{"compound": "polar orthorhombic HfO2", "space_group": "Pca2_1", "system": "Hf-site Al, charge +1, spin 1, about C1 symmetry, nucleus: Hf with 7 O at 2.08 to 2.22 Å, 2.16 Å from the atom with the most spin", "method": "PBEsol on HSE06 geometries", "remark": "a lower, rearranged state exists; the electron may be partly the host's own; the isotropic part lacks core polarization", "isotropic hyperfine coupling constant of ¹⁷⁷Hf [MHz]": -7.41, "¹⁷⁷Hf anisotropic hyperfine parameter b (A∥ = a + 2b) [MHz]": -0.30}